Computed values

monoclinic ZrO2 in P21/c, O vacancy neighboring a substitutional N impurity at the O site, charge 0, spin 1/2, on the O site with 4 Zr at a mean 2.21 Å and the O site with 3 Zr at a mean 2.09 Å, about C1 symmetry, nucleus: Zr with 5 O at 2.06 to 2.29 Å and 1 N at 2.09 Å, 3.48 Å from the atom with the most spin / PBEsol on HSE06 geometries (remark: hardly checked against measurements for such a metal; the orbital term is left out, and may be large; the isotropic part lacks core polarization) / axial ⁹¹Zr hyperfine coupling b (A∥ = a + 2b): -9.13 MHz
ordered Hf0.5Zr0.5O2 in Pc, interstitial H, polar orthorhombic phase, Hf and Zr in alternate (001) planes, charge 0, spin 1/2, about C1 symmetry, nucleus: Zr with 7 O at 2.10 to 2.29 Å and 1 H at 2.56 Å, with the most spin / DD-PBE0 on HSE06 geometries (remark: hardly checked against measurements for such a metal; this charge is never the stable one; the orbital term is left out, and may be large; the isotropic part lacks core polarization) / axial ⁹¹Zr hyperfine coupling b (A∥ = a + 2b): -17.0 MHz